Computed values

Crystal & Symmetry & System & Theory & Remark & Result \\
\hline
MoS4W & - & V_Mo⁰ in a sheet, 24-atom simulation cell, with respect to the elemental phases & SCAN+rVV10 & - & formation enthalpy 7.19 eV \\
PtSe6Sn2 & R-3 & ultrathin sheet, number of layers: 1 & r²SCAN+rVV10 & - & electron affinity 4.65 eV \\
Sn8Se5S3 & P1 & - & rev-vdW-DF2 & - & electron band mass 0.20 m₀ \\
Al7N4P3 & Cm & - & r2SCAN & - & a-axis lattice constant 14.49 Å; b-axis lattice constant 3.404 Å; c 8.407 Å \\
In3GaAl4As8 & Cm & Si substituting for In (site 3 of 3), 1 in 6 & r2SCAN & doubtful: the moment doesn't fit the electron count, so bands are partly filled on this k-mesh & total magnetic moment per cell 0.552 μ_B; maximum site-projected spin moment 0.098 μ_B \\
calcium wolframate (CaWO4) & I41/a & Au_W, 1 in every 8 substituted & SOGGA & doubtful: it includes the strain energy of another functional's geometry & ΔE_sub 13.05 eV \\
F6GeHg & R-3 & V_F⁰, supercell of 32 atoms & HSE06 & - & calculated widest DOS gap near the Fermi level E_F 3.699 eV; calculated energy gap between occupied and unoccupied states 0.000 eV \\
GaSc3Zn2 & P-3m1 & Zn_Ga⁰, 36-atom simulation cell, with respect to the elemental phases & r²SCAN+SOC & doubtful: it includes the strain energy of another functional's geometry & formation enthalpy 0.62 eV \\
Fe7Si2Y3 & C2/m & V_Y⁰ (16-fold site), supercell of 36 atoms & HISS & - & D(E) averaged from about 0.4 eV below to about 0.4 eV above E_F 0.342 states/eV per atom; spin polarization near E_F -20.43 %; total magnetic moment per cell 45.97 μ_B; maximum site-projected spin moment 3.075 μ_B \\
AuRhO2 & P63/mmc & (10-10) surface, 10.6 Å film & HSE06 & - & calculated E_gap 0.95 eV \\
IrMn5 & P-62m & (10-10) surface, 11.3 Å slab & HISS & - & D(E) averaged from about 0.2 eV below to about 0.2 eV above E_F 0.478 states/eV per atom \\
Sb2Te5 & C2/m & - & rVV10 & - & ΔH_f 0.03 eV/atom \\